Calculated properties

Al3 B1 Ga5 N12 Sc3 (space group P31m); PBEsol; V/N: 11.3 A^3/atom
K1 La1 O6 Ti2 (space group Fm3̄m); WC; ΔEf: -3.31 eV atom⁻¹